Simulation summary

Task: estimate the r²SCAN result for CdSnIrO6 (space group P312).
Answer: K0 122 GPa

Q: What does r²SCAN give for YMg2 (space group I4/mmm)?
A: The K0 is 41 GPa.

Task: estimate the r²SCAN result for ordered Hf0.5Ti0.5C (space group R-3m).
Answer: K0 250 GPa

Task: estimate the r²SCAN result for wurtzite GeSi (space group P63mc).
Answer: K0 84 GPa

Task: estimate the GGA-PBEsol result for LiRh2Ga3 (space group P-3m1).
Answer: K0 152 GPa

Task: estimate the r2SCAN+rVV10 result for SrThP2 (space group R-3m).
Answer: K0 73 GPa

Task: estimate the r²SCAN result for Sc4Si3Se (space group Cmcm).
Answer: K0 99 GPa

Q: What does r²SCAN give for NaPbLaSn(P2S6)2 (space group P1)?
A: The K0 is 29 GPa.

Task: estimate the r2SCAN+rVV10 result for AgMg2AlTe4 (space group I-4).
Answer: K0 44 GPa

Task: estimate the r²SCAN result for CoRu3 (space group P-6m2).
Answer: K0 291 GPa

Task: estimate the r2SCAN+rVV10 result for Na3NbO4 (trisodium niobate) (space group C2/m).
Answer: K0 79 GPa

Task: estimate the r²SCAN result for Na3Fe2CoAs3 (space group Pmmn).
Answer: K0 46 GPa

Q: What does GGA-PBEsol give for Ni4Be3Ga (space group Im-3m)?
A: The K0 is 192 GPa.

Q: What does r2SCAN+rVV10 give for K2AgAu2 (space group Imm2)?
A: The K0 is 38 GPa.

Q: What does r²SCAN give for ordered CuSiAs1.5P0.5 (space group Pmn2_1)?
A: The K0 is 87 GPa.

Q: What does r²SCAN give for Ta2NiBe3 (space group R-3m)?
A: The K0 is 189 GPa.